## BaMnAs2O8 [C2/m], neutral As vacancy, 36-atom cell, from the pure elements
r2SCAN results
remark: not the ground state
E_f: 8.31 eV

## (100)-oriented Al5P2Sb3 surface [Imm2], 4.2 Å slab
LDA results
electron affinity: 3.77 eV

## GaIn4As3Sb2 [Cm]
PET-OMAD-S+D3(BJ) (machine-learned potential) results
VRH shear modulus G: 23.69 GPa
Young's modulus (Voigt–Reuss–Hill average): 62.03 GPa
Voigt-Reuss-Hill Poisson ratio ν_VRH: 0.309
empirically estimated Vickers hardness: 3.577 GPa
longitudinal acoustic velocity (polycrystalline average): 3.834 km/s
S-wave velocity of the polycrystalline material: 2.015 km/s

## Al2ZnPt3Zr3, thin (010)-oriented layer, t_film ≈ 12 Å, surface ∥ parent {10-10}_hex
HSE06 results
electronic DOS in a window of about ±0.2 eV centered on the Fermi energy: 0.471 states/eV per atom